r²SCAN gives Cu-on-Si substitution at the tetragonal-WSi2(110)/3C-SiC(111) coincidence interface, Si-terminated on the SiC side (on the most open Si position, 1 solute per 0.71 nm², 4:9 surface-cell ratio, 0.2° in-plane rotation, SiC under -1.7% and -2.5% strain) (remark: not checked against measurements; an idealized interface, with no sites tried inside the SiC) a segregation energy relative to a substitutional site in bulk WSi2 (negative = favorable segregation) of 0.14 eV.

r²SCAN predicts that Sn substituting for Si at the (112)[1-10] symmetric tilt grain boundary in C11b WSi2 (substituting for Si on the boundary plane, one solute atom per 0.82 nm²) (remark: not checked against measurements; the solute relaxes over 1 Å off that site) has a segregation energy relative to a substitutional site in bulk WSi2 (negative = favorable segregation) of -0.94 eV.

r²SCAN gives substitutional Ti on W sites at the WSi2(110)/TaN(0001) interface (tetragonal WSi2, Ta-terminated WC-type TaN) (substituting on the most compressed W site, one solute atom per 0.71 nm², matched at 4:9 surface cells, rotated by 0.2°, TaN strained by 3.1% and 2.3%) (remark: not checked against measurements; an idealized interface, with no sites tried inside the TaN) a segregation energy relative to a substitutional site in bulk WSi2 (negative = favorable segregation) of -0.13 eV.

RPBE predicts that Al substituting for W at the coincidence interface of tetragonal WSi2(110) with N-terminated TiN(111) (one solute atom per 0.71 nm², matched at 4:9 surface cells, rotated by 0.2°, TiN strained by 1.2% and 0.4%) (remark: not checked against measurements; an idealized interface, with no sites tried inside the TiN; the solute relaxes over 1 Å off that site) has a lowest segregation energy, referenced to a substitutional site in bulk WSi2 (negative values favour segregation) of -3.98 eV.